DFT results

With r2SCAN, we obtain for KCa4(BO3)3 (Ama2) (remark: without LO-TO splitting) an ω_max(Γ) of 1313 cm-1.
With PBEsol, we obtain for TlPd (P6/mmm, hexagonal) a density of 12.26 g cm⁻³ and a DOS at EF of 0.44 per eV per atom.
Calculations on sodium aluminum tetrafluoride (Pnma, orthorhombic) with r2SCAN yield a formation energy of -3.57 eV/atom.
With r2SCAN+rVV10, we obtain for ScI3Cl2 (C2/m, monoclinic) a formation energy of -1.37 eV/atom.
With r2SCAN, we obtain for Bi2Ir2O7 (Fd-3m) a hyperbolic bandwidth of 0.00 eV, a lowest plasma energy Ep over electric-field directions of 2.72 eV, a plasmonic FOM (−Re ε/Im ε) at 633 nm of 0.00, a reflectance contrast between polarisations at 633 nm of 0 points, a ratio of the second-largest to the largest principal plasma energy of 1 and an avg. imaginary dielectric constant from band-to-band transitions (800–2500 nm) of 7.6.
Calculations on HgSi2O4 (R-3m, rhombohedral) with r2SCAN yield a density of 4.20 g cm⁻³, a signed distance to the hull of all other phases (positive above) of 56 meV atom⁻¹ and an atomisation energy per atom of 5.56 eV/atom.
Calculations on GaNa2KO3 (Pnma, orthorhombic) with r2SCAN yield an average volume per atom of 14.4 Å³/atom.
With the free ion's multiplets, we obtain for Cu2YbGe2 (I4/mmm, tetragonal) an effective magnetic moment of the free f ion at room temperature of 4.5 μ_B.
Calculations on NbSr2TlO6 (P21/c, monoclinic) with r2SCAN yield a formation energy of -2.60 eV/atom.
With r2SCAN, we obtain for ReTi2B2 (P4/mbm, tetragonal) a net magnetic moment μ of 0.00 μB per atom.
With r2SCAN+rVV10, we obtain for ordered PbTe0.8Se0.2 (R-3m, rhombohedral) a net magnetic moment μ of 0.00 μB per atom.
With a learned potential, which relaxed it where DFT didn't, we obtain for AlBe3Pd2Co2 (P4/mmm, tetragonal) a V (MLIP-relaxed) of 10.57 Å³/atom, a ML-potential formation energy at its own relaxed geometry of -0.498 eV/atom and an energy above hull after MLIP-only relaxation of 53 meV atom⁻¹.
With r2SCAN, we obtain for Hf3ThO8 (P-42m, tetragonal) a net magnetic moment μ of 0.00 μB per atom.
Calculations on ordered Cd0.5Zn0.5As2 (F222, orthorhombic) with r2SCAN+rVV10 yield a formation energy of -0.14 eV/atom.
Calculations on AuSb8Te (R-3m, rhombohedral) with r2SCAN yield a ⟨σ_abs⟩/V over the 700–1350 nm band for a small sphere in H₂O of 1.1 μm² per μm³ and a ⟨σ_abs⟩/V over the 400–700 nm band for a small sphere in H₂O of 4.2 μm² per μm³.
With r2SCAN, we obtain for In4Pt3 (P4/mmm, tetragonal) a formation energy of -0.49 eV/atom.